a 5-atom Ti cluster on bare GaN(10-10) (unreacted with the surface) was studied in rev-vdW-DF2 (remark: the same calculation in r2SCAN+rVV10 missed its lab check; rests on an intact structure that is metastable against reacting with the surface; the flat form isn't level), where its energy of the heaped or upright form less the flat-lying form equals 0.27 eV. Within ωB97M-V//ωB97X-D3(BJ), the gas-phase dissociation SiF3I⁺ → SiF3 + I⁺ (remark: not checked against measurements) is found to have a 0 K dissociation energy of 3.44 eV. The recoil ejection of SiH3 from the surface of bare p(2×2) buckled-dimer (100) surface of silicon modified by adding 13.5 hydrogen atoms per square nanometer (recoil group: whole SiH3, direction: outward normal, surface attachment: 1 Si-Si bond, depth of group's Si below highest atom: 0.90 Å, cell: 1.18 nm², temperature: 0 K) was studied in DFT (r2SCAN), where its length of its Si-Si bond to the surface (before the kick) equals 2.35 Å, its mean Si-H bond length within the group (before the kick) equals 1.48 Å and its Q_Bader(group) before recoil equals 0.07 e. Within optB88-vdW//rev-vdW-DF2, the reaction RhF6* + Si* → RhF5* + SiF* on Si-terminated MnP-type RhSi(011) (axes b < a < c) (remark: this method puts whole depositions too far uphill) is found to have an energy of reaction with all species adsorbed separately of -2.39 eV. the gas-phase reaction Si(NH2)(OMe)3 → Si(NH2)(OMe)2 + OMe was studied in a collision-limit estimate on r2SCAN-D4//PBE0-D3(BJ) (remark: not checked against measurements), where its log10 of the upper limit to the high-pressure-limit rate constant (s⁻¹) at 200 °C equals -33.3, its log10 of the upper limit to the high-pressure-limit rate constant (s⁻¹) at 300 °C equals -24.1 and its log10 of the upper limit to the high-pressure-limit rate constant (s⁻¹) at 400 °C equals -17.7. Within DFT (LDA), a parallel bilayer of MoSe2 on WSe2 midway between AbA BcB and AbA CaC stacking (sites lettered from the bottom, anions in capitals, strained to a common lattice) (remark: not checked against measurements) is found to have a total energy relative to the AbA BcB configuration of 20.34 meV per unit cell, a distance from the top atomic plane of the lower layer to the bottom atomic plane of the upper layer of 3.203 angstrom and a potential step (top vacuum minus bottom vacuum) of -38.5 mV. Within HSE06 ΔSCF on r2SCAN geometries, an In atom (with a share of the trapped electrons; neighbours O at 2.11 and 2.21 Å; nearest metal Zn at 2.66 Å; 2.28 Å from the defect) at an O vacancy holding one H (charge -1; as H on metal; the missing O was bonded to 2 In and 1 Zn; nearest metals Zn at 1.8 Å, In at 2.3 Å, In at 2.3 Å, Ga at 3.2 Å and Ga at 3.7 Å) in low-density a-InGaZnO4 (ρ = 4.75 g/cm³) (remark: not checked against measurements; a learned potential made the glass; metals trap two of the electrons, and in HSE06 such forms are almost never as stable as charge +1; without the cell's charged background, about 0.2 eV higher per unit of positive charge) is found to have an In 3d core-level shift (CLS) from the mean In binding energy in the pristine film of -0.10 eV. interstitial C at the coincidence interface of Al3Sc(111) with two sheets of graphene (one solute in every 0.87 nm², 3:16 surface cells coincident, 30° twist, graphene lattice strained by 1.8% and 1.8%) was studied in rev-vdW-DF2 (remark: the same calculation in r2SCAN missed its lab check; an idealized interface, with no sites tried inside the graphene), where its Rice-Wang strengthening energy per solute atom (negative if embrittling) with the solute on the graphene fracture surface equals 5.87 eV. the reaction Ru(tmm)(CO)3* + O* → Ru(CH2C(CH)CH2)(CO)3* + OH* on Ru(0001) precovered with 10.1 O per nm² (1.59 nm² cell, tmm: trimethylenemethane) was studied in harmonic transition-state theory on r2SCAN+rVV10//rev-vdW-DF2 (remark: the same calculation in rev-vdW-DF2 missed its lab check on clean surfaces' barriers; may be too fast, as any rise to the separated fragments isn't counted), where its log10 of the forward rate constant in s⁻¹ at 200 °C, per site at unit coverages equals -3.2, its log10 of the forward rate constant in s⁻¹ at 300 °C, per site at unit coverages equals -0.5 and its log10 of the forward rate constant in s⁻¹ at 400 °C, per site at unit coverages equals 1.5. Within RPBE on r2SCAN+rVV10 geometries, single Au adatom on a free-standing h-BN monolayer containing a divacancy (remark: not checked against measurements; leaving the opening costs more) is found to have a barrier to cross the sheet from its landing position of 0.22 eV. Within transition-state theory on r2SCAN+rVV10, aniline adsorbed on dried amorphous SiO2, with strained, exposed Si and 1.4 free OH per nm² (1.45 nm² cell) (remark: not checked against measurements; one patch of a glass that a learned potential made; the slab has a lower form) is found to have an Arrhenius activation energy for molecular desorption (250 °C) of 1.63 eV, a log10 of the pre-exponential for desorption of the adsorbed molecule without reaction, in s⁻¹, at 250 °C of 18.4, a log10(k_des/s⁻¹) for molecular desorption at 150 °C of -1.0, a log10(k_des/s⁻¹) for molecular desorption at 250 °C of 2.7, a log10(k_des/s⁻¹) for molecular desorption at 350 °C of 5.2 and a log10(k_des/s⁻¹) for molecular desorption at 450 °C of 7.0. Within r2SCAN+rVV10 on r2SCAN geometries, ordinary-density a-SiO2 from a bond-switching model, with one extra Cu atom (defect charge 0, ensemble average over cells) (remark: not checked against measurements; the glass is a bond-switching model) is found to have a migration barrier over 10 Å from the lowest-energy site of 0.39 eV.